Within ωB97M-V//ωB97X-D3(BJ), the gas-phase dissociation InMe(NMe2) → In(NMe2) + CH3 (remark: not checked against measurements) is found to have a bond strength (BDE, 0 K) of 0.82 eV.

Within r²SCAN+rVV10, a rearranged form of bare monoclinic HfO2(001), after adsorbing 11.4 HCl per nm² (1.05 nm² cell) (remark: a rebuilt layer, which a real surface needn't reach) is found to have a mean Bader charge per added hydrogen atom bonded to 1 O of 0.63 e and a mean H-O bond distance for added H coordinated to 1 O of 0.975 angstrom.

Within scalar-relativistic r²SCAN, the Zn–Se pair (neutral atoms, isolated) (lowest electronic state found, spin-unrestricted) is found to have a number of excess majority-spin electrons at a distance of 0.25 Å of 2, a number of excess majority-spin electrons at a distance of 0.3 Å of 0.00, a number of excess majority-spin electrons at a distance of 0.35 Å of 0.00, a number of excess majority-spin electrons at a distance of 0.4 Å of 0.00, a number of excess majority-spin electrons at a distance of 0.45 Å of 4 and a number of excess majority-spin electrons at a distance of 0.5 Å of 2.

An O atom (bonded to 1 In, 1 Ga and 2 Zn; to 1 In, 1 Ga and 1 Zn without the defect; 2.76 Å from the defect) at interstitial H (charge +1; as a hydroxyl; nearest metals Zn at 2.3 Å, Zn at 2.4 Å, In at 2.6 Å, In at 2.6 Å and In at 2.8 Å) in amorphous 3:1:2 indium-gallium-zinc oxide was studied in r²SCAN (remark: not checked against measurements; a learned potential made the glass; without the cell's charged background, about 0.2 eV higher per unit of positive charge; with the core hole its sign may differ), where its initial-state O 1s core-level binding energy shift relative to the O average in the defect-free film equals -0.16 eV and its defect-induced initial-state shift in the O 1s binding energy of the same atom equals -0.23 eV.

CH3NH2(ads) → CH3(ads) + NH2(ads) on Ni(111) was studied in rev-vdW-DF2 (remark: this method missed its lab check), where its activation barrier relative to the adsorbed reactant equals 1.82 eV and its energy of the activated complex relative to the reactant in the gas phase equals 0.67 eV.

Within LDA, antiparallel bilayer SnSe2 sliding from AbC AcB to AbC BaC stacking (at +2% biaxial strain, sites lettered from the bottom, anions in capitals) (remark: not checked against measurements; the LDA lacks long-range dispersion) is found to have a layer-layer binding energy of 15.15 meV/Å².

Vanadium replacing Ge in zincblende Ge0.5Si0.5 (ordered model, charge -1, 2 unpaired electrons, no free-carrier scattering) was studied in PBEsol (partly with r²SCAN force constants) + T-matrix and Boltzmann transport (remark: the same calculation in r2SCAN missed its lab check on dopants that give free carriers; leaves out scattering by the defect's spin or reorientation; from a small supercell, whose images affect the defect strongly; the real, disordered material conducts heat much less well), where its kL (300 K, defect conc. 1e17 cm⁻³) equals 108 W/m-K, its lattice thermal conductivity κL (300 K, 1e18 defects/cm³) equals 105 W/m-K, its 300 K lattice thermal conductivity at a defect density of 1E19 cm-3 equals 86.4 W/m-K, its lattice thermal conductivity at 300 K for a defect concentration of 1 × 10²⁰ cm⁻³ equals 45.4 W/m-K and its phonon heat conductivity for 1 × 10²¹ defects per cubic centimeter at 300 K equals 17.4 W/m-K.

Within PBE0-D3(BJ)//ωB97X-D3(BJ), the gas-phase dissociative ionization e⁻ + Si(nPr)(OMe)3 → Si(nPr)(OMe)2 + OCH3⁺ (rearranged) + 2 e⁻ (remark: not checked against measurements) is found to have a thermodynamic threshold energy at 0 K of 12.30 eV.

Within r²SCAN, the 24 Ga atoms in reduced-density amorphous InGaZnO4 (ρ = 5.24 g cm⁻³) (defect-free, quenched sample 7) (remark: such values missed their lab check; a learned potential made the glass) is found to have an average magnitude of the ⁷¹Ga quadrupole coupling constant C_Q over all Ga atoms of 17.5 MHz and a ⟨abs(C_Q)⟩ of ⁷¹Ga over the 22 sites with 4 Ga–O bonds each of 17.6 MHz.

Within r²SCAN on r²SCAN+rVV10 geometries, an S atom (bonded to 2 H, and to 2 Ru of the surface) of intact adsorbed H2S on bare Ru(0001) (coverage 0.99 per nm²) (remark: at best metastable, as a reacted form is lower) is found to have a net Bader charge of the sulfur atom in the ground state of -0.01 e, a final-state Bader charge of S, including the core-hole charge of -0.26 e and a change in adsorbate Bader electron population from the ground state to the core-hole state (overestimates electron transfer) of 0.82.

the P–Kr pair (neutral atoms, isolated) (lowest electronic state found) was studied in scalar-relativistic r²SCAN, where its highest occupied one-electron energy level at an internuclear separation of 1.1 Å equals -2.96 eV, its highest occupied one-electron energy level at an internuclear separation of 1.2 Å equals -3.08 eV, its highest occupied one-electron energy level at an internuclear separation of 1.3 Å equals -3.22 eV, its highest occupied one-electron energy level at an internuclear separation of 1.4 Å equals -3.38 eV, its highest occupied one-electron energy level at an internuclear separation of 1.5 Å equals -3.52 eV and its highest occupied one-electron energy level at an internuclear separation of 1.6 Å equals -3.65 eV.

Within transition-state theory on optB88-vdW//r²SCAN+rVV10, the reaction Hf(NMe2)4 → Hf(NMe2)3* + NMe2* (Hf(NMe2)4 = tetrakis(dimethylamido)hafnium) at a full inhibitor layer of acetic acid (bound by AcOH + OH* → C2H3O2* + H2O; 4.1 per nm²), less one molecule per cell, on amorphous MoO3 surface bearing 4.1 OH groups per square nanometer, a model of the native oxide on Mo metal (1.46 nm² cell, gas at 10 Pa) (remark: not checked against measurements; a structure isn't fully relaxed; from a constrained structure, not a true saddle; its electronic state is in doubt; one patch of a glass that a learned potential made; other bonds change too; the product can fall back, so it assumes a further step that takes 1 s; the reference layer relaxed to a lower form; with estimated vibrations) is found to have a lg(r_net / s⁻¹) per site, competing pathways excluded, T = 150 °C of 3.3, a lg(r_net / s⁻¹) per site, competing pathways excluded, T = 250 °C of 2.3 and a lg(r_net / s⁻¹) per site, competing pathways excluded, T = 350 °C of -0.5.

Within CCSD(T)//ωB97X-D3(BJ), the gas-phase ion-pair formation e⁻ + NiCpH → NiH⁺ + Cp⁻ + e⁻ (remark: not checked against measurements) is found to have a thermodynamic threshold energy at 0 K of 9.92 eV.

Within harmonic transition-state theory on RPBE//rev-vdW-DF2, CH3F(ads) → CH3(ads) + F(ads) on Al-terminated γ-TiAl(110) (remark: may include the slab's own magnetism; the program warned about an electronic state) is found to have a log10(kf/s⁻¹) at 200 °C of 8.2, a log10(kf/s⁻¹) at 300 °C of 9.1, a log10(kf/s⁻¹) at 400 °C of 9.7, a log10 kb (s⁻¹ per site, unit coverages) at 300 °C of -5.5 and a log10 of the reactive sticking coefficient at 300 °C of -6.2.

MoH2Cp2 adsorbed on Mo(110) precovered with 1.7 (Cp) per nm² (1.75 nm² cell) was studied in rev-vdW-DF2, where its shortest adsorbate-surface Mo-Mo bond length equals 2.65 angstrom, its minimum adsorbate–surface C–Mo distance equals 2.15 angstrom, its minimum adsorbate–surface H–Mo distance equals 1.91 angstrom, its longest intra-adsorbate Mo-C bond length equals 2.39 angstrom, its maximum C–C bond distance in the adsorbate equals 1.52 angstrom and its longest intra-adsorbate Mo-H bond length equals 2.09 angstrom.

Within LAK on r²SCAN geometries, an In atom (bonded to 6 O; to 5 O without the defect; 2.37 Å from the defect) at interstitial H (charge -1; as a hydroxyl; nearest metals In at 2.4 Å, In at 2.5 Å, In at 2.6 Å, Ga at 2.8 Å and In at 3.1 Å) in amorphous oxide of In and Ga in the atomic ratio 2:1 (remark: such values missed their lab check, which had only other elements; a learned potential made the glass; the structure isn't a minimum in HSE06; it may ionize in a larger cell; metals trap two of the electrons, and in HSE06 such forms are almost never as stable as charge +1) is found to have an indium-115 quadrupolar coupling C_Q of 182 MHz.

Within binary-encounter-Bethe (BEB) theory on Hartree-Fock orbitals with an ωB97M-V threshold, gaseous SbH2(NEtMe) (name: (ethylmethylamido)dihydridoantimony) (remark: not checked against measurements) is found to have a total ionisation cross section σ_ion for 10 eV electrons of 0.502 Å², a total ionisation cross section σ_ion for 12 eV electrons of 1.28 Å², a total ionisation cross section σ_ion for 15 eV electrons of 2.92 Å², a total ionisation cross section σ_ion for 20 eV electrons of 6.39 Å², a total ionisation cross section σ_ion for 30 eV electrons of 11.4 Å² and a total ionisation cross section σ_ion for 50 eV electrons of 15.2 Å².

Within LAK on r²SCAN geometries, an In atom (neighbours O at 2.04, 2.08, 2.15, 2.17 and 2.19 Å; nearest metal Ga at 2.99 Å; 4.38 Å from the defect) at an O vacancy holding one H (charge 0; as H on metal; the missing O was bonded to 2 In, 1 Ga and 1 Zn; nearest metals Zn at 1.9 Å, In at 1.9 Å, Zn at 2.7 Å, In at 2.7 Å and In at 3.5 Å) in amorphous 4:1:1 indium-gallium-zinc oxide (remark: a learned potential made the glass; it may ionize in a larger cell; this form is never the stable one in HSE06) is found to have a s contribution to the local spin moment in the PAW sphere of 0.002 electrons, a p spin population ρp inside the atom's PAW sphere of 0.001 electrons and a d spin density integrated over the atom's PAW sphere of 0.000 electrons.

the aqueous cleavage of the P-O bond of [P(O)(OH)2-OP(O)2(OH)]⁻ by water (3 further explicit waters, in pure water, direct path with no adduct) was studied in ωB97M-V/C-PCM//B3LYP-D4 (remark: this method missed its lab check; the change with temperature is unreliable), where its log10 of the reaction rate per bond in 1/s from the Eyring equation for pure water at 80 °C equals -6.3 and its log10 of the reaction rate per bond in 1/s from the Eyring equation for pure water at 160 °C equals -3.2.

The reaction O-H* + Ru(EtCp)2 → O-Ru(EtCp)* + EtCpH (Ru(EtCp)2 = bis(ethylcyclopentadienyl)ruthenium) at a full inhibitor layer of (dimethylamino)trimethylsilane (bound by SiMe3(NMe2) + H* → SiC3H9* + C2H7N; 2.5 per nm²), less one molecule per cell, on low-cristobalite SiO2(101) carrying 4.9 single (non-geminal) silanols per nm² (1.63 nm² cell, gas at 10 Pa) was studied in transition-state theory on ωB97M-V//r²SCAN+rVV10 (remark: not checked against measurements; the separated products may be too high; with estimated vibrations), where its Arrhenius activation energy for desorption of the gaseous product at 250 °C equals 1.04 eV and its lg(k_des/s⁻¹) for gaseous product desorption, T = 250 °C equals 7.7.

Within G₀W₀@r²SCAN + r²SCAN relaxation energies, a Mo interstitial in hexagonal La2O3 (P-3m1, trigonal) (remark: a lower state may be missing; less sure for a partly filled d or f shell; r2SCAN misplaces the host's 4f levels; a charge may not be stable; the host's gap may be too narrow; not converged with the cell's size; not checked against measurements) is found to have a (2+/1+) defect level above the top of the valence band of 3.16 eV.

Within r²SCAN+rVV10, the removal of one surface atom as H2O(g) on initially bare (110)-oriented rutile TiO2 after a surface uptake of 5.2 × 10¹⁴ HBr/cm² (1.15 nm² cell) (remark: not checked against measurements; an upper bound; sensitive to the slab's thickness) is found to have a lowest-energy removal cost among the sites examined, any ligands taken off the surface of 2.21 eV.

The etch step (*Si)3SiH + HF(g) → (*Si)2SiHF + *SiH (HF breaking the Si-Si back bond) on Si(111), with one H on each top Si atom (1.15 nm² cell) was studied in transition-state theory on r²SCAN+rVV10 (remark: this method missed its lab check on barriers), where its lg(r/s⁻¹) per free surface site at 25 °C, starting from the gas at a pressure of 1 Torr equals -23.6, its lg(r/s⁻¹) per free surface site at 250 °C, starting from the gas at a pressure of 1 Torr equals -12.1, its lg(r/s⁻¹) per free surface site at 600 °C, starting from the gas at a pressure of 1 Torr equals -5.8 and its log10 of the rate constant (s⁻¹) from the adsorbed state at 25 °C equals -16.8.

A C atom (bonded to 3 H and O) of gaseous 1-methoxy-2-methyl-2-propanol (Hmmp) (isolated molecule) was studied in PBEsol ΔSCF on r²SCAN+rVV10 geometries, where its C 1s core-electron binding energy (CEBE) relative to vacuum after calibration to a single measured line equals 292.29 eV and its shift in C 1s core ionisation energy relative to carbon attached to 4 H in CH4 gas equals 1.45 eV.

the gas-phase reaction Ti(NEtMe)4 + H2 → TiH(NEtMe)3 + HNEtMe was studied in ωB97M-V//PBE0-D3(BJ) (remark: not checked against measurements), where its HTS − ΣH(separated reactants) at 298 K, one step equals 118.3 kJ/mol, its one-step free-energy barrier at T = 298 K and p = 1 bar, measured from the isolated reactants equals 161 kJ/mol, its one-step free-energy barrier at T = 500 K and p = 1 bar, measured from the isolated reactants equals 189 kJ/mol and its one-step free-energy barrier at T = 700 K and p = 1 bar, measured from the isolated reactants equals 218 kJ/mol.

The reaction O-H* + Sn(tBu)(NMe2)3 → O-Sn(tBu)(NMe2)2* + HNMe2 (first ligand exchange) on hydroxylated β-Ga2O3(010) with a terminal-OH coverage of 5.8 per nm² and a bridging-OH coverage of 5.8 per nm² (1.37 nm² cell) was studied in r²SCAN+rVV10 (remark: this method missed its lab check on barriers; includes a rearrangement after desorption; other bonds change too), where its overall reaction barrier, maximum energy rise from any state to a subsequent state, including product desorption equals 0.12 eV.

Within optB88-vdW//rev-vdW-DF2, cleavage of hydrogen from surface-bound CH2N, with HCN and H both staying adsorbed, on NbSi2(10-12) terminated by silicon (remark: not checked against measurements; the surface itself rearranges) is found to have a reaction energy with each species adsorbed separately of 0.11 eV.

MoO2Br2/SiHCl3/H2 thermal ALD of MoSi2 (dosed in that order) on Si-terminated t-MoSi2(112) (t = tetragonal) (doses: 10 Pa for 2 s then 100 Pa for 10 s then 100 Pa for 10 s, with 5 s purges) was studied in a mean-field microkinetic model on RPBE//rev-vdW-DF2 (worse than guessing on published processes) (remark: this model missed its lab check; some by-products' volatility is assumed; saturation is unsure, as dense layers rebuild the surface; no growth of MoSi2, with solid SiO2 favoured; that may be false, as this functional puts deposition too far uphill), where its net Mo gain per ALD cycle at a substrate temperature of 200 °C equals 0.00 atoms/nm², its net Si gain per ALD cycle at a substrate temperature of 200 °C equals 0.00 atoms/nm², its net Mo gain per ALD cycle at a substrate temperature of 300 °C equals 0.00 atoms/nm² and its net Si gain per ALD cycle at a substrate temperature of 300 °C equals 0.00 atoms/nm².

Pt at the coincidence interface of Cu(111) with β-Si3N4(0001) (one solute atom per 0.50 nm², matched at 9:1 surface cells, rotated by 0°, Si3N4 strained by -0.3% and -0.3%) was studied in RPBE (remark: the same calculation in r2SCAN missed its lab check; an idealized interface, with no sites tried inside the Si3N4; the conductor would break within itself first; the fracture surfaces are metastable), where its Rice-Wang change in work of separation per solute atom, solute on the Cu fracture surface (negative if embrittling) equals 0.17 eV.

Within r²SCAN+rVV10, a surface Rh atom (bonded to 9 Rh, and to Cl of the adsorbate; 0.1 Å above the adsorbate-free surface's top heavy atom; one of 3 alike) beside intact adsorbed BCl3 on clean (111) surface of rhodium (coverage 1.01 per nm²) (remark: at best metastable, as a reacted form is lower) is found to have a smallest bonded Rh–Rh distance of 2.67 angstrom, a maximum Rh–Rh bond length of 2.74 angstrom and a Rh–Cl bond length to the adsorbate of 2.54 angstrom.

Within ωB97M-V//ωB97X-D3(BJ), the gas-phase ion-pair dissociation e⁻ + RuF5 → RuF4⁺ + F⁻ + e⁻ (remark: not checked against measurements; a ground state's spin is unsure) is found to have a thermodynamic threshold energy at 0 K of 10.73 eV.

Within r²SCAN+rVV10, wurtzite GaN doped with 8.33% Gd on the cation sites (stress-free, one quasi-random Ga44Gd4N48 cell) is found to have a crystallographic density of 6.390 g/cm³, an effective polar-mode frequency perpendicular to the c-axis of 532 cm-1 and an effective polar phonon frequency along the c axis of 495 cm-1.